{"compound": "TaAlB", "space_group": "Cmcm", "system": "(100) surface, 8.2 Å film", "method": "r2SCAN", "E_vac − E_F [eV]": 4.55}
{"compound": "tetragonal Ba₂InO₄", "space_group": "I4/mmm", "system": "(001) slab, 19.8 Å film", "method": "SG4", "E_vac − E_F [eV]": 3.93}
{"compound": "BaNiGe", "space_group": "Pnma", "system": "(100) surface, 8.8 Å film", "method": "optB88-vdW", "E_vac − E_F [eV]": 3.17}
{"compound": "Y2NiSi2", "space_group": "C2/m", "system": "(001) surface, 8.8 Å film", "method": "PBEsol", "E_vac − E_F [eV]": 3.08}
{"compound": "trigonal Y₃PBi₂", "space_group": "P3̄m1", "system": "(101̄0) slab, 7.3 Å film", "method": "PBEsol", "E_vac − E_F [eV]": 3.19}
{"compound": "AuCu4", "space_group": "I4/mmm", "system": "(110) surface, 5.8 Å film", "method": "PBEsol", "E_vac − E_F [eV]": 4.94}
{"compound": "cubic SrRhAs", "space_group": "P2₁3", "system": "(001) slab, 9.7 Å film", "method": "r2SCAN+SOC", "E_vac − E_F [eV]": 3.39}
{"compound": "tetragonal Nb₈Ru", "space_group": "I4/mmm", "system": "(101) slab, 9.2 Å film", "method": "r2SCAN+SOC", "E_vac − E_F [eV]": 3.66}
{"compound": "hexagonal Ti₄RuAlN₂", "space_group": "P6̄m2", "system": "(112̄0) slab, 7.3 Å film", "method": "r2SCAN+SOC", "E_vac − E_F [eV]": 3.45}
{"compound": "orthorhombic TiRuSi", "space_group": "Pnma", "system": "(010) slab, 5.9 Å film", "method": "r2SCAN", "E_vac − E_F [eV]": 4.57}
{"compound": "rhombohedral Sn₄Bi₂P", "space_group": "R3̄m", "system": "(101̄1) slab, 11.0 Å film", "method": "vdW-DF-cx", "E_vac − E_F [eV]": 4.03}
{"compound": "orthorhombic Nb₃MoCN₂", "space_group": "Immm", "system": "(010) slab, 10.9 Å film", "method": "HSE06", "E_vac − E_F [eV]": 3.38}
{"compound": "monoclinic Fe₄ZnGa", "space_group": "C2/m", "system": "(100) slab, 10.5 Å film", "method": "HSE06", "E_vac − E_F [eV]": 3.68}
{"compound": "Ti4CO5", "space_group": "C2/m", "system": "(100) surface, 12.2 Å film", "method": "LDA", "remark": "doubtful", "E_vac − E_F [eV]": 3.79}
{"compound": "hexagonal Fe₆Ge₂P", "space_group": "P6̄2m", "system": "(101̄0) slab, 5.5 Å film", "method": "PBEsol", "E_vac − E_F [eV]": 4.70}
{"compound": "Hf3Rh2CuGaAl2", "space_group": "Amm2", "system": "(010) surface, 12.4 Å film", "method": "HSE06", "E_vac − E_F [eV]": 4.10}
{"compound": "MoRh4Pt4", "space_group": "I4/mmm", "system": "(100) surface, 12.2 Å film", "method": "r2SCAN", "E_vac − E_F [eV]": 5.07}
{"compound": "PtPd2Te3Se3", "space_group": "P3m1", "system": "(11-20) surface, 5.9 Å film", "method": "r2SCAN", "E_vac − E_F [eV]": 5.17}
{"compound": "Sc3RuPd2", "space_group": "P4/mmm", "system": "(101) surface, 9.2 Å film", "method": "PBEsol", "E_vac − E_F [eV]": 3.67}
{"compound": "MnNi₅", "system": "thin (101̄0)-oriented layer, about 7 Å thick ({11-20} on the underlying hexagonal axes), with Pt for the outermost Ni", "method": "HSE06", "remark": "doubtful", "E_vac − E_F [eV]": 4.91}
{"compound": "Pt4Pd4Bi", "space_group": "I4/mmm", "system": "(110) surface, 12.0 Å film", "method": "r2SCAN+SOC", "E_vac − E_F [eV]": 5.38}
{"compound": "BaMgPt2Al", "space_group": "I-4m2", "system": "(100) surface, 8.6 Å film", "method": "PBEsol", "E_vac − E_F [eV]": 3.38}
{"compound": "Cu3Au-type PtNi₃", "system": "(311) slab, 5.4 Å film", "method": "HISS", "E_vac − E_F [eV]": 4.49}
{"compound": "tetragonal Rb", "space_group": "I4/mmm", "system": "(001) slab, 21.3 Å film", "lab value": "Rb (phase not stated): work function 2.16 eV (relatively uncertain value, photoemission)", "method": "r2SCAN+SOC", "E_vac − E_F [eV]": 2.06}